r2SCAN gives substitutional N on the O site in amorphous In-Ga-O (In:Ga = 3:1) (O site, original bond lengths 2.01 Å (Ga) and 2.07, 2.08, 2.28 Å (In)) (remark: a learned potential made the glass; not checked against measurements, and a related check on crystals missed; a single hole may be bound too weakly; one site in one model) an effective correlation energy U of -0.46 eV.

r2SCAN predicts that interstitially incorporated H close to where the SiO2 film meets the 4H-SiC(1-100) substrate (0.9 Å from interface 1 in a-SiO2, bonded to 1 O for q = +1 and to 1 O for q = -1) (remark: one site in one model; the H stays a proton, with its electrons on the stack's own atoms; the same calculation in HSE06 missed its lab check) has an effective correlation energy U (charge 0) of 0.19 eV.

HISS predicts that hydrogen interstitial near the heterointerface of an amorphous ZrO2 film on amorphous Al2O3 (host a-Al2O3, depth from interface 1: 0.6 Å, bonded neighbors: 1 O at q = +1, 2 Zr at q = -1) (remark: one site in one model; the same calculation in HSE06 missed its lab check) has an effective correlation energy U (charge 0) of -3.41 eV.

r2SCAN gives O interstitial in amorphous In-Ga-Zn-O (In:Ga:Zn = 4:2:3) (site with a peroxide configuration at q = 0, O–Ga = 1.92 Å and O–Zn = 2.08 Å on one O, O–Zn = 1.94 and 1.99 Å on the other) (remark: a learned potential made the glass; not checked against measurements, and a related check on crystals missed; a single hole may be bound too weakly; one site in one model) an effective correlation energy U of -0.48 eV.

HISS predicts that O-vacancy defect near the interface of an amorphous Al2O3 film on amorphous SiO2 (5.9 Å from interface 1 in a-SiO2, coordinated by 2 Si) (remark: one site in one model; not converged with the cell's size; the same calculation in HSE06 missed its lab check) has an effective correlation energy U (charge +1) of 0.26 eV, an effective correlation energy U (charge 0) of 3.02 eV and an effective correlation energy U (charge -1) of 0.82 eV.

HISS gives one N atom replacing one O atom in amorphous In-Ga-Zn oxide (In:Ga:Zn atomic ratio 1:3:2) (3-fold O site, pre-defect distances 1.84/1.85 Å to Ga and 1.99 Å to Zn) (remark: a learned potential made the glass; not checked against measurements, and a related check on crystals missed; a single hole may be bound too weakly; one site in one model) an effective correlation energy U of 0.68 eV.

DD-PBE0 gives substitutional N on the O site in amorphous In-Zn-O (In:Zn = 1:2) (O site originally coordinated by four In atoms at 2.11, 2.13, 2.26 and 2.32 Å) (remark: a learned potential made the glass; not checked against measurements, and a related check on crystals missed; a single hole may be bound too weakly; one site in one model; includes a lasting rearrangement of the glass) an effective correlation energy U of -1.27 eV.

HSE06 gives O interstitial in amorphous In-Ga-Zn-O (In:Ga:Zn = 1:2:1) (at a site where it rests at charge 0 as a peroxide ion, with O bonded to Ga at 1.93 Å, Zn at 2.11 Å, and O bonded to Ga at 1.93 Å, In at 2.23 Å) (remark: a learned potential made the glass; not checked against measurements, and a related check on crystals missed; a single hole may be bound too weakly; one site in one model) an effective correlation energy U of -0.27 eV.

DD-PBE0 predicts that O_i in amorphous InGaZnO4 (at a site where it rests at charge 0 as a peroxide ion, with O bonded to Ga at 1.94 Å, Ga at 2.32 Å, and O bonded to Ga at 1.89 Å, Zn at 2.27 Å, Zn at 2.36 Å) (remark: a learned potential made the glass; not checked against measurements, and a related check on crystals missed; a single hole may be bound too weakly; one site in one model) has an effective correlation energy U of -1.18 eV.

HSE06 gives O-vacancy defect near the interface of an amorphous HfO2 film on amorphous InGa3Zn2O8 (at a depth of 0.7 Å in amorphous InGa3Zn2O8 from interface 1, with 1 Ga, 1 Hf and 1 Zn nearest neighbors) (remark: one site in one model; a nearby site is lower; a lower state of another sort isn't counted; includes a wider rearrangement of the stack; not converged with the cell's size; a lower structure may be missing; this method missed its lab check) an effective correlation energy U (charge +1) of -1.45 eV.

r2SCAN gives oxygen interstitial near the heterointerface of an amorphous HfO2 film on amorphous InGaZn4O7 (4.3 Å from interface 1 in a-HfO2, coordinated by 2 Hf and 1 O in the +2 charge state and by 3 Hf in the -2 charge state) (remark: one site in one model; not converged with the cell's size; the same calculation in HSE06 missed its lab check) an effective correlation energy U (charge +1) of -1.36 eV, an effective correlation energy U (charge 0) of 2.12 eV and an effective correlation energy U (charge -1) of -0.79 eV.

DD-PBE0 gives O interstitial in amorphous In-Ga-Zn-O (In:Ga:Zn = 1:4:1) (site whose q = 0 relaxed structure is a peroxide, cation distances 1.92 Å (Ga) and 1.95 Å (Ga) for one O, 2.03 Å (Ga) and 2.06 Å (Zn) for the other) (remark: a learned potential made the glass; not checked against measurements, and a related check on crystals missed; a single hole may be bound too weakly; one site in one model) an effective correlation energy U of -0.60 eV.

HSE06 predicts that an interface-adjacent H interstitial in the Al2O3/Al0.25Ga0.75N(0001) heterostructure (1.2 Å inside the amorphous Al2O3 from interface 1, where it meets the Ga face (0001) of Al0.25Ga0.75N, charge +1 geometry bonded to 1 O, charge -1 geometry bonded to 1 Al) (remark: one site in one model; the H stays a proton, with its electrons on the stack's own atoms; its depth differs with its charge; this method missed its lab check) has an effective correlation energy U (charge 0) of -1.04 eV.

HSE06 (relaxed in HSE06) gives self-trapped holes (a peroxide at charge +2) in amorphous In-Ga-Zn oxide (In:Ga:Zn = 10:1:1) (on atoms within a few Å of an O site at the top of the valence band, originally bonded to Ga at 1.90 Å, Zn at 2.07 Å, In at 2.20 Å, In at 2.27 Å) (remark: a learned potential made the glass; not checked against measurements, and a related check on crystals missed; one site in one model) an effective correlation energy U of -0.76 eV.

r2SCAN predicts that oxygen vacancy near the interface of silicon (110) with SiO2 (4.7 Å from interface 2 in a-SiO2, coordinated by 2 Si) (remark: one site in one model; the same calculation in HSE06 missed its lab check) has an effective correlation energy U (charge +1) of -2.84 eV.

HISS predicts that a near-interface C dangling bond with three Si back-bonds at Al2O3/4H-SiC(0001) (distance from interface 2 1.0 Å, within 4H-SiC, (000-1) C-face in contact with Al2O3) (remark: one site in one model; the same calculation in HSE06 failed its lab check) has an effective correlation energy U (charge 0) of 1.97 eV.